At the HSE06 with spin-orbit coupling where it matters, over all directions level, ordered MgGe$_{0.5}$Si$_{0.5}$N$_{2}$ (Pmn2$_{1}$, No. 31) shows a CBM effective mass of 0.32 mₑ.

According to r2SCAN+rVV10, Zn$_{2}$BeO$_{3}$ (Imm2, No. 44) has a CBM effective mass of 0.32 mₑ.

According to HSE06 with spin-orbit coupling where it matters, over all directions, HfGe$_{2}$O$_{6}$ (C2/c, No. 15) has a CBM effective mass of 0.54 mₑ.

At the r2SCAN+rVV10, without spin-orbit coupling, over all directions level, InGaO$_{3}$ II shows a CBM effective mass of 0.23 mₑ.

According to r2SCAN, without spin-orbit coupling, over all directions, Mg7SiN6 (Ibam) has a CBM effective mass of 0.29 mₑ.

According to r2SCAN+rVV10, YCu3Cr4O12 (Im-3) has a CBM effective mass of 1.42 mₑ.

According to r2SCAN+rVV10, beta-ZrMo$_{2}$O$_{8}$ has a CBM effective mass of 2.09 mₑ.

According to r2SCAN+rVV10, without spin-orbit coupling, over all directions, ZnTiNb$_{2}$O$_{8}$ (C2/c, No. 15) has a CBM effective mass of 3.69 mₑ.

According to r2SCAN, without spin-orbit coupling, over all directions, NaAsS$_{2}$ (P2$_{1}$/c, No. 14) has a CBM effective mass of 0.60 mₑ.

According to r2SCAN, without spin-orbit coupling, over all directions, Ba5Sb2O2 (C2/m) has a CBM effective mass of 0.99 mₑ.

According to HSE06 with spin-orbit coupling where it matters, over all directions, LuInO3 (P63cm) has a CBM effective mass of 0.37 mₑ.

According to r2SCAN, without spin-orbit coupling, over all directions, monoclinic Cu$_{2}$SiS$_{3}$ has a CBM effective mass of 0.33 mₑ.